DFT results

Nb<sub>3</sub>B<sub>2</sub> (P4/mbm, #127), Sn dopant on a Nb site (6-fold site), 1 out of 18 by vdW-DF3-opt2 => D(E) averaged from about 0.4 eV below to about 0.4 eV above E<sub>F</sub> 0.352 states/eV per atom
Y<sub>4</sub>ZnN<sub>3</sub> (P6<sub>3</sub>/mmc, #194), neutral H interstitial, 48 atoms per supercell by vdW-DF3-opt2 => D(E) averaged from about 0.4 eV below to about 0.4 eV above E<sub>F</sub> 0.420 states/eV per atom
Nb<sub>2</sub>Pt<sub>3</sub>S<sub>8</sub>Se<sub>2</sub> (P-3m1, #164) by LDA => D(E) averaged from about 0.4 eV below to about 0.4 eV above E<sub>F</sub> 0.373 states/eV per atom
Pd12Al3Cd (Im-3m) by PBEsol => D(E) averaged from about 0.4 eV below to about 0.4 eV above E<sub>F</sub> 0.777 states/eV per atom
L12 CoPt<sub>3</sub> by PBEsol => D(E) averaged from about 0.4 eV below to about 0.4 eV above E<sub>F</sub> 1.325 states/eV per atom, spin polarization near the Fermi level -42.08 %, maximum site-projected spin moment 1.943 μB; vs observed: ordered moment 1.64 μB (Cu3Au type, for Co, atomically ordered)
Zr<sub>12</sub>Ir<sub>2</sub>TeSe<sub>3</sub> (P-6, #174) by SOGGA => D(E) averaged from about 0.4 eV below to about 0.4 eV above E<sub>F</sub> 0.703 states/eV per atom
Ga<sub>2</sub>Al<sub>3</sub>N<sub>3</sub>P<sub>2</sub> (R3m, #160) by MS-PBEl => D(E) averaged from about 0.4 eV below to about 0.4 eV above E<sub>F</sub> 0.064 states/eV per atom
Ba2LaHfO6 (C2/m), Zr substituting for Hf, 1 in 4 by PBEsol => D(E) averaged from about 0.4 eV below to about 0.4 eV above E<sub>F</sub> 0.819 states/eV per atom
ordered SnS<sub>1.25</sub>Te<sub>0.75</sub> (Pm, #6) by r2SCAN+D3(BJ) => D(E) averaged from about 0.4 eV below to about 0.4 eV above E<sub>F</sub> 0.131 states/eV per atom
MnNi<sub>2</sub>Zn (P4/mmm, #123) by PBEsol (remark: doubtful: it relaxed to a cell whose proportions differ from the given one's by over 8%) => D(E) averaged from about 0.4 eV below to about 0.4 eV above E<sub>F</sub> 0.487 states/eV per atom, spin polarization near the Fermi level -12.48 %, maximum site-projected spin moment 3.434 μB
RuAg<sub>2</sub>Zn<sub>5</sub> (Fmmm, #69), neutral vacancy on the Ag sublattice, 32 atoms per supercell by r2SCAN-L => D(E) averaged from about 0.4 eV below to about 0.4 eV above E<sub>F</sub> 0.350 states/eV per atom
Sr4Pt3P (Pmm2) by HSE06 => D(E) averaged from about 0.4 eV below to about 0.4 eV above E<sub>F</sub> 0.237 states/eV per atom
NbVMo<sub>2</sub> (Fm-3m, #225) by HISS => D(E) averaged from about 0.4 eV below to about 0.4 eV above E<sub>F</sub> 0.589 states/eV per atom
ScHf3Te8 (C2/m) by optB88-vdW => D(E) averaged from about 0.4 eV below to about 0.4 eV above E<sub>F</sub> 0.280 states/eV per atom
Zr<sub>5</sub>In<sub>3</sub> (P6<sub>3</sub>/mcm, #193), neutral In-on-Zr antisite (8-fold site), 32 atoms per supercell by rMS-RPBEl => D(E) averaged from about 0.4 eV below to about 0.4 eV above E<sub>F</sub> 0.973 states/eV per atom
La<sub>2</sub>RuNi<sub>3</sub>Si<sub>4</sub> (P-4m2, #115), Cu dopant on a Ru site, 1 out of 4 by HSE06 => D(E) averaged from about 0.4 eV below to about 0.4 eV above E<sub>F</sub> 0.369 states/eV per atom
TiFeCuAl (F-43m, #216), neutral Cu-on-Fe antisite, 32 atoms per supercell by PBEsol => D(E) averaged from about 0.4 eV below to about 0.4 eV above E<sub>F</sub> 0.758 states/eV per atom
eta2-AlCu, Ga dopant on a Cu site (site 2 of 3), x_Ga = 20% by r²SCAN => D(E) averaged from about 0.4 eV below to about 0.4 eV above E<sub>F</sub> 0.262 states/eV per atom
Nb<sub>2</sub>AlC MAX phase, Pb dopant on a Nb site, 1 out of 16 by N12 => D(E) averaged from about 0.4 eV below to about 0.4 eV above E<sub>F</sub> 0.403 states/eV per atom
NbVNi12In2 (I4/mmm) by WC => D(E) averaged from about 0.4 eV below to about 0.4 eV above E<sub>F</sub> 0.589 states/eV per atom
ordered TaW<sub>0.5</sub>Mo<sub>0.5</sub> (F-43m, #216) by PBEsol => D(E) averaged from about 0.4 eV below to about 0.4 eV above E<sub>F</sub> 0.708 states/eV per atom
TiTaNbMo<sub>6</sub> (P312, #149) by r2SCAN+rVV10 => D(E) averaged from about 0.4 eV below to about 0.4 eV above E<sub>F</sub> 0.678 states/eV per atom
Y<sub>2</sub>PTe (P6<sub>3</sub>/mmc, #194), Ta dopant on an Y site, 1 out of 16 by HSE06 => D(E) averaged from about 0.4 eV below to about 0.4 eV above E<sub>F</sub> 0.309 states/eV per atom
Mn<sub>3</sub>FeNi<sub>12</sub> (Cmmm, #65), neutral H interstitial, 32 atoms per supercell by HISS => D(E) averaged from about 0.4 eV below to about 0.4 eV above E<sub>F</sub> 0.177 states/eV per atom, spin polarization near the Fermi level -4.18 %, net spin magnetization integrated over the cell 46.31 μB, maximum site-projected spin moment 3.998 μB
1T-NbS<sub>2</sub>, Mg dopant on a Nb site, x_Mg = 25% by r2SCAN+D3(BJ) => D(E) averaged from about 0.4 eV below to about 0.4 eV above E<sub>F</sub> 0.285 states/eV per atom
PdIn (Pm-3m), Hf substituting for In, 1 in 16 by r²SCAN => D(E) averaged from about 0.4 eV below to about 0.4 eV above E<sub>F</sub> 0.361 states/eV per atom
NbCrGaC (P6<sub>3</sub>mc, #186), B dopant on a C site, 1 out of 8 by rev-vdW-DF2 => D(E) averaged from about 0.4 eV below to about 0.4 eV above E<sub>F</sub> 0.679 states/eV per atom
RhPtAl<sub>2</sub> (Cmmm, #65), neutral Al-on-Pt antisite, 32 atoms per supercell by LAK => D(E) averaged from about 0.4 eV below to about 0.4 eV above E<sub>F</sub> 0.304 states/eV per atom
CoPtNi2Al4 (I4/mmm), Sn substituting for Al, 1 in 16 by r²SCAN => D(E) averaged from about 0.4 eV below to about 0.4 eV above E<sub>F</sub> 0.348 states/eV per atom, spin polarization near the Fermi level -9.35 %, net spin magnetization integrated over the cell 6.145 μB, maximum site-projected spin moment 1.327 μB
Ru<sub>3</sub>RhPt (P3m1, #156), Ga dopant on a Pt site (next to 6 Pt, 3 Rh and 3 Ru), x_Ga = 25% by PBEsol => D(E) averaged from about 0.4 eV below to about 0.4 eV above E<sub>F</sub> 1.015 states/eV per atom
HfZrTa<sub>4</sub>Mo<sub>2</sub>C<sub>6</sub> (Pm, #6) by N12 => D(E) averaged from about 0.4 eV below to about 0.4 eV above E<sub>F</sub> 0.332 states/eV per atom
TiIrAl<sub>5</sub> (P4/mmm, #123), neutral Ti-on-Al antisite (11-fold site), 28 atoms per supercell by MS-B86bl => D(E) averaged from about 0.4 eV below to about 0.4 eV above E<sub>F</sub> 0.435 states/eV per atom